[r²SCAN] K₃Na(SO₄)₂ in #164, face: (1 1 2): average surface energy γ_avg of the Wulff particle = 0.39 J m⁻², surface area fraction of the dominant form on the equilibrium crystal shape = 36 %, ECS flatness = 1, degree of elongation of the equilibrium particle shape = 1.05, sphericity Ψ of the equilibrium particle shape = 0.94, E_form (5 nm NP) = -1.987 eV per atom
[GW (G0W0 from r2SCAN)] LiMg2InTe4 in I-42m, start: r²SCAN: calculated energy gap = 3.28 eV